Simulation summary

InRh2Te3 (P-3m1, No. 164) | HSE06 | theoretical band gap: 0.00 eV
RbSbO2 (C2/c, No. 15) | r2SCAN | bulk over shear modulus: 1.80 | longitudinal sound speed: 3.18 km/s | transverse sound speed: 1.80 km/s | mean sound speed: 2.00 km/s | Debye temperature: 215 K | minimum lattice thermal conductivity: 0.49 W/(m K)
CaGe(PO4)2 (C2/c, No. 15) | r²SCAN with spin–orbit coupling | valence spin splitting: 0.00 meV | valence spin splitting coefficient α: 0.00 eV Å | conduction spin splitting: 0.00 meV | conduction spin splitting coefficient α: 0.00 eV Å
Sc2Cu2Sn (P4/mbm, No. 127) | r2SCAN | unscreened plasma energy of free electrons: 3.98 eV | least unscreened plasma energy over polarisations: 2.41 eV | lowest plasmon: 14.04 eV | sunlight absorbed by an opaque piece: 41 % | daylight through a 10 nm film: 22 % | width of hyperbolic range: 0.00 eV
RbGdZnS3 (Cmcm, No. 63) | HSE06 | theoretical band gap: 3.61 eV
Ba2CaC6O6N6 (R-3, No. 148) | HSE06 | theoretical least direct gap: 6.06 eV | theoretical band gap with spin-orbit coupling: 6.03 eV
Pb4ZrTi3O12 (PZT 25/75) (I4mm, No. 107) | GW (G0W0@r²SCAN) | theoretical band gap: 3.45 eV
CsTl2Cu2F7 (Immm, No. 71) | r2SCAN | distance to the next valence band of its spin: 0.02 eV
FrTlMnCl4 (P21/m, No. 11) | r²SCAN+U+rVV10 | distance to the next valence band of its spin: 0.08 eV
La2Ge3 (Immm, No. 71) | r2SCAN | permittivity at 633 nm (ε1): -0.94 | permittivity at 633 nm (ε2): 22
Ba2Pt6InSi (C2/m, No. 12) | r2SCAN | mean interband ε2 from 800 to 2500 nm: 26
Ta3PdCu (I4mm, No. 107) | r2SCAN | states at the Fermi level: 0.55 per eV per atom
C6H4CuN4O2 (P212121, No. 19) | r²SCAN+rVV10 | formation energy: -0.10 eV per atom
Y2Ir5Zn5 (Pmmm, No. 47) | r2SCAN | mean Bader charge (Y): 1.86 e | mean Bader charge (Ir): -0.96 e | mean Bader charge (Zn): 0.22 e
Ta3Nb4Rh (P4/mmm) | r2SCAN | theoretical band gap: 0.00 eV
Ce3(BO3)2Cl3 (P63/m, No. 176) | r²SCAN+U | field gradient Vzz (B): 2.67 ×10²¹ V/m² | field gradient's asymmetry (B): 0.00 | quadrupole coupling size (B): 2.62 MHz | highest NQR line (B): 1.31 MHz | field gradient Vzz (O): -4.76 ×10²¹ V/m² | field gradient's asymmetry (O): 0.96